Simulation summary

compound & case & functional & remark & excess normal force per unit width per face along the 5.06 Å cell edge (positive in tension) [N/m] & abs. excess shear stress (per face, along the 5.06 Å cell axis) [N/m] \\
\hline
a free-standing (101) film of 8 cation layers cut from polar orthorhombic (Pca21) ZrO2 & polar axis c, 1×2 cell, with 3 × (F⁻ added on the positive face and O replaced by F on the negative face) per 74 Å² cell & r²SCAN+rVV10 & not checked against measurements; includes the effect of the field from its faces' net charge & 1.07 & 0.92 \\